{"compound": "Ge3Si2C", "space_group": "I-4m2", "system": "(100) surface, 3.7 Å film, hydrogen-capped", "method": "HSE06", "electron affinity χ [eV]": 3.05}
{"compound": "12H polytype of cadmium(II) iodide", "space_group": "P-3m1, No. 164", "system": "freestanding sheet, layer count 2", "method": "r2SCAN+D4", "electron affinity χ [eV]": 3.82}
{"compound": "rhombohedral Be2Zn3Se5", "space_group": "R3m, No. 160", "system": "(11-20)-oriented surface, 5.8 Å thick film", "method": "sX-LDA", "electron affinity χ [eV]": 3.92}
{"compound": "trigonal RbTlZn2Sb2", "space_group": "P-3m1, No. 164", "system": "(11-20)-oriented surface, 6.8 Å thick film", "method": "LDA", "electron affinity χ [eV]": 3.47}